Task: estimate the PBEsol+DMFT result for a Nb-for-Ag substitution (Nb_Ag) in chalcopyrite silver thiogallate in I-42d (sublattice concentration 1/8).
Answer: maximum dynamically screened moment of a d shell in the paramagnetic state 0.911 μB and maximum instantaneous local moment of a d shell 1.801 μB

Q: What does PBEsol+DMFT give for Co6SiGe2 in P-62m?
A: The maximum dynamically screened moment of a d shell in the paramagnetic state is 0.522 μB and the maximum instantaneous local moment of a d shell is 1.478 μB.

Task: estimate the PBEsol+DMFT result for Ti4O5 (titanium oxide) in I4/m.
Answer: maximum dynamically screened moment of a d shell in the paramagnetic state 0.167 μB and maximum instantaneous local moment of a d shell 1.435 μB

Q: What does PBEsol+DMFT give for a (11-20)-oriented surface of Fe-Co-Pt compound FeCoPt in P-6m2 (4.1 Å thick film)?
A: The maximum dynamically screened moment of a d shell in the paramagnetic state is 2.858 μB and the maximum instantaneous local moment of a d shell is 2.979 μB.